First-principles data

compound	symmetry	system	method	remark	result
PtSi2	Fm-3m	-	HSE06	-	average DOS within approximately ±0.2 eV of the Fermi level 0.188 states/eV per atom; average band velocity magnitude at EF 8.715 10⁵ m/s
Hf2ZrVN4	Pmm2	-	r²SCAN+SOC	-	average DOS within approximately ±0.2 eV of the Fermi level 0.448 states/eV per atom
CdGeN2	R-3m	-	AM05	-	average DOS within approximately ±0.2 eV of the Fermi level 0.168 states/eV per atom; average band velocity magnitude at EF 2.637 10⁵ m/s
A15 SnZr3	-	-	optB88-vdW	-	average DOS within approximately ±0.2 eV of the Fermi level 1.374 states/eV per atom
Al4As3N	#38	-	optB86b-vdW	doubtful: the average over energy may be far from the value at the Fermi level itself, and can even change the other way	average DOS within approximately ±0.2 eV of the Fermi level 0.111 states/eV per atom
V3Ru	Pm-3n	-	TPSS	-	average DOS within approximately ±0.2 eV of the Fermi level 0.812 states/eV per atom
CGeSiSn	#115	-	r²SCAN+rVV10	-	average DOS within approximately ±0.2 eV of the Fermi level 0.191 states/eV per atom
BaGaNiSr	#160	2 GPa	r²SCAN	-	average DOS within approximately ±0.2 eV of the Fermi level 1.087 states/eV per atom; average band velocity magnitude at EF 2.661 10⁵ m/s
YRuAl2	Cmcm	on the lattice of YCoAl2	HSE06	-	average DOS within approximately ±0.2 eV of the Fermi level 0.530 states/eV per atom
FeIr4	#166	-	PBEsol	-	average DOS within approximately ±0.2 eV of the Fermi level 1.005 states/eV per atom; spin polarization around the Fermi energy -4.52 %; G_Hill 208.5 GPa; E_Hill 517.2 GPa; stiffness matrix element C11 659.9 GPa; stiffness matrix element C12 198.0 GPa
MoSSe3Ti	#156	biaxially strained by +1.6% in the (0001) plane, cell otherwise fixed	HSE06+D3(BJ)	-	average DOS within approximately ±0.2 eV of the Fermi level 0.174 states/eV per atom; energy difference ΔE with respect to the unstrained lattice 7.100 meV per atom; average in-plane stress (tensile positive) 3.598 GPa
YCdGa	P63mc	at 4 GPa	MS1	-	average DOS within approximately ±0.2 eV of the Fermi level 0.164 states/eV per atom
Cu4LiZr	#216	-	MS-PBEl	-	average DOS within approximately ±0.2 eV of the Fermi level 0.567 states/eV per atom
IrMn	#51	-	LDA	not the ground state; doubtful	average DOS within approximately ±0.2 eV of the Fermi level 0.857 states/eV per atom; average band velocity magnitude at EF 3.874 10⁵ m/s
CoCrMn2Ta2	#12	-	r²SCAN+rVV10	-	average DOS within approximately ±0.2 eV of the Fermi level 1.203 states/eV per atom
CNNb2V2	#156	-	BEEF-vdW	-	average DOS within approximately ±0.2 eV of the Fermi level 0.495 states/eV per atom
ZnBiP	I212121	-	AM05	-	average DOS within approximately ±0.2 eV of the Fermi level 0.035 states/eV per atom
C2NVW2	#38	fixed NbW2C2N cell	LAK	-	average DOS within approximately ±0.2 eV of the Fermi level 0.099 states/eV per atom
AgCa2Zn3	#166	-	PBEsol	-	average DOS within approximately ±0.2 eV of the Fermi level 0.515 states/eV per atom; Drude plasma energy ħω_p averaged over directions 5.675 eV; ħω_p,ab 5.922 eV; ħω_p,c 5.147 eV; orientation-averaged ρλ product 11.89 10⁻¹⁶ Ω m²; ρ0λ within the basal plane 10.74 10⁻¹⁶ Ω m²
Al5Si3Sr2	#115	fixed Sr2Ga3Al5 cell	r²SCAN	doubtful	average DOS within approximately ±0.2 eV of the Fermi level 0.369 states/eV per atom
InAl2P3	Immm	-	MS0	-	average DOS within approximately ±0.2 eV of the Fermi level 0.386 states/eV per atom
RuSn2	#140	biaxial ε∥ = +2%, (110) plane	HISS	-	average DOS within approximately ±0.2 eV of the Fermi level 0.433 states/eV per atom; energy difference ΔE with respect to the unstrained lattice 12.79 meV per atom; average in-plane stress (tensile positive) 5.195 GPa
MgRu2Ti	#123	-	WC	-	average DOS within approximately ±0.2 eV of the Fermi level 0.953 states/eV per atom; average band velocity magnitude at EF 3.820 10⁵ m/s
Sr2IrGe	Amm2	-	rSCAN	-	average DOS within approximately ±0.2 eV of the Fermi level 0.500 states/eV per atom; average band velocity magnitude at EF 4.253 10⁵ m/s